Computed values

When Cl at a vacancy of Ti near Ti on Al's site in orthorhombic Al2Ti [Cmmm] (replacing one 4j Al atom, with the a axis shorter than b) is calculated with r2SCAN (remark: not checked against measurements), the formation energy relative to that of off-center Cl on Al's site, at the 4j Al site is -0.05 eV.